crystal	symmetry	theory	calculated band-gap energy [eV]
Co4SiGe	P-6m2	RPBE	0.0